{"formula": "AuCu", "sg": "Pm-3m", "xc": "GGA-PBE", "energy of formation [eV per atom]": -0.04, "observed": "AuCu (AuCu I, P4/mmm): formation enthalpy -17.9 kJ/mol, or -0.0929 eV/atom (298 K)"}
{"formula": "Sc3GaAl2N6", "sg": "Cm", "xc": "GGA-PBE", "remark": "doubtful: it includes the strain energy of another functional's geometry", "energy of formation [eV per atom]": -1.31}
{"formula": "Li2PbPAs", "sg": "P4mm", "xc": "DFT-LDA", "energy of formation [eV per atom]": -0.11}
{"formula": "orthorhombic TiMo", "sg": "Pmm2, #25", "xc": "DFT-LDA", "remark": "doubtful: it includes the strain energy of another functional's geometry", "energy of formation [eV per atom]": -0.09}
{"formula": "rock-salt ScN", "sg": "Fm-3m", "xc": "PET-OMAD-S (machine-learned potential)", "energy of formation [eV per atom]": -2.11, "observed": "formation enthalpy -75 kcal/mol, or -1.63 eV/atom (298 K)"}
{"formula": "trigonal tin carbide (SnC)", "sg": "P3m1, #156", "xc": "rev-vdW-DF2", "energy of formation [eV per atom]": 1.18}
{"formula": "orthorhombic Zr2SiAs", "sg": "Pmn21, #31", "xc": "PBE+rVV10L", "energy of formation [eV per atom]": -0.89}
{"formula": "SrCaNb2O6", "sg": "Fm-3m", "xc": "r2SCAN meta-GGA", "remark": "doubtful: it includes the strain energy of another functional's geometry", "energy of formation [eV per atom]": -3.08}
{"formula": "trigonal MoVS3Te", "sg": "P3m1, #156", "xc": "PBE+D3(BJ)", "energy of formation [eV per atom]": -0.79}
{"formula": "trigonal ZrW5N6", "sg": "P-31m, #162", "xc": "PET-OMat-S (machine-learned potential)", "energy of formation [eV per atom]": -0.46}
{"formula": "orthorhombic GaAl11", "sg": "Amm2, #38", "xc": "r2SCAN meta-GGA", "remark": "doubtful: it includes the strain energy of another functional's geometry", "energy of formation [eV per atom]": 0.03}
{"formula": "rhombohedral Ti5RuAlC3", "sg": "R3m, #160", "xc": "MACE-MPA-0 (machine-learned potential)", "energy of formation [eV per atom]": -0.72}
{"formula": "tetragonal VNb2GeSi5", "sg": "I4mm, #107", "xc": "PET-OMat-S (machine-learned potential)", "energy of formation [eV per atom]": -0.36}
{"formula": "tetragonal RuRhGa2", "sg": "P4/mmm, #123", "xc": "GGA-PBEsol", "energy of formation [eV per atom]": -0.55}
{"formula": "orthorhombic indium monosulfide", "case": "started as Pnnm", "xc": "r2SCAN meta-GGA", "remark": "doubtful: it relaxed to a cell whose proportions differ from the given one's by over 8%", "energy of formation [eV per atom]": -0.72, "observed": "formation enthalpy -33 kcal/mol (298 K)"}
{"formula": "cubic TiTa", "sg": "Pm-3m, #221", "xc": "SCAN", "remark": "doubtful: it includes the strain energy of another functional's geometry", "energy of formation [eV per atom]": 0.12}
{"formula": "monoclinic HfTiCr2N4", "sg": "P2/m, #10", "xc": "WC", "remark": "doubtful: it includes the strain energy of another functional's geometry", "energy of formation [eV per atom]": -1.46}
{"formula": "orthorhombic ScSr2TaO6", "sg": "Pmm2, #25", "xc": "GGA-PBE", "energy of formation [eV per atom]": -3.15}
{"formula": "tetragonal KLaTi2O6", "sg": "P4/mmm, #123", "xc": "SevenNet-0+D3(BJ) (machine-learned potential)", "energy of formation [eV per atom]": -3.18}
{"formula": "hexagonal WReS4", "sg": "P-6m2, #187", "xc": "PBE+D3(BJ)", "energy of formation [eV per atom]": -0.65}
{"formula": "trigonal NbWMo2S8", "sg": "P3m1, #156", "xc": "PBE+D3(BJ)", "energy of formation [eV per atom]": -1.02}
{"formula": "orthorhombic PtCo4Al7", "sg": "Pmmm, #47", "xc": "GGA-PBEsol", "remark": "doubtful: it includes the strain energy of another functional's geometry", "energy of formation [eV per atom]": -0.39}
{"formula": "tetragonal MgPb2O3", "sg": "P4mm, #99", "xc": "r2SCAN meta-GGA", "remark": "doubtful: it includes the strain energy of another functional's geometry", "energy of formation [eV per atom]": -1.65}
{"formula": "LiNbO3-type lithium tantalate", "xc": "GGA-PBE", "remark": "doubtful: it includes the strain energy of another functional's geometry", "energy of formation [eV per atom]": -2.68, "observed": "formation enthalpy -1419.2 kJ/mol (hexagonal, 298 K)"}